DFT results

Ga<sub>5</sub>Mn<sub>2</sub>Ti in No. 139
functional: r2SCAN
net magnetic moment: 0.7 μB per atom